Calculated properties

With r2SCAN, we obtain for V2Mn [I4/mmm] a calculated density of 7.04 g/cm³, a decomposition energy ΔE_d (compound minus competing phases) of 13 meV atom⁻¹, a cohesive energy E_c of 4.33 eV per atom and a DOS at the Fermi level of 0.49 per eV per atom.

With r2SCAN+rVV10, we obtain for CrOCl [Pmmn] a calculated density of 3.64 g/cm³ and a cohesive energy E_c of 4.70 eV per atom. In the lab, it shows a density of 3.5 g/cm³.

Calculations on ZrNb4Be2Si [Fmm2] (NM calculation) with r2SCAN yield a calculated density of 6.76 g/cm³, a cohesive energy E_c of 5.80 eV per atom and a DOS at the Fermi level of 0.79 per eV per atom.

Calculations on Lu3S4I [Cc] with PBE yield a calculated density of 5.99 g/cm³, a decomposition energy ΔE_d (compound minus competing phases) of 95 meV atom⁻¹ and a cohesive energy E_c of 5.09 eV per atom.